formula	system	functional	remark	V 2p3/2 CLS, initial-state component, relative to V bonded to O and 3 Cl in VOCl3(g) [eV]
(101) face of alpha-cristobalite SiO2 carrying 4.9 hydroxyls per square nanometre as single silanols	V atom (in Cl3HOV; bonded to O and 3 Cl, and to O of the surface) of the adsorbed product of the step O-H* + VOCl3 → O-VCl3(OH)*, coverage = 0.61/nm2	r2SCAN ΔSCF on r2SCAN+rVV10 geometries	not checked against measurements; the product may have lower forms; less sure for a transition metal in a compound	0.86